{"compound": "bare Cu(111) substrate", "system": "ordered monolayer of the carboxylic acid C12H25NO2 (R-COOH → RCOO* + ½ H2, R = 11-aminoundecyl)", "method": "optB88-vdW on rev-vdW-DF2 geometries", "remark": "this kind of calculation missed its lab check", "grafting density giving the lowest per-molecule energy (of 3.64, 4.55 and 5.21) [molecules/nm²]": 4.55}
{"compound": "loss of H⁻ from GeHBr3 on gas-phase electron attachment to leave neutral GeBr3", "method": "PBE0-D3(BJ)//ωB97X-D3(BJ)", "remark": "not checked against measurements", "thermochemical threshold at 0 K [eV]": 2.41}
{"compound": "solid Ba(C14H23)2(thf) (C14H23 has SMILES CC(C)c1cc(C(C)C)c(C(C)C)[cH-]1)", "system": "molecular crystal, space group C2/c, 2 formula units per primitive cell, hypothetical packing copied from the Sr analogue", "method": "rev-vdW-DF2", "calculated density [g/cm3]": 1.287, "cell edge length parallel to the unique axis [Å]": 12.389}
{"compound": "cubic diamond (carbon)", "system": "substitutional Cu (Cu_C), charge -1, spin 1, about C2v symmetry, nucleus: C with 4 C at 1.54 to 1.56 Å, 2.86 Å from the atom with the most spin, mean of 2 alike", "method": "DD-PBE0 on HSE06 geometries", "A_iso(¹³C) [MHz]": 5.21, "dipolar part of the ¹³C hyperfine interaction, (A∥ − A_iso)/2 [MHz]": 0.62, "Voronoi atomic spin population ρ [electrons]": 0.009}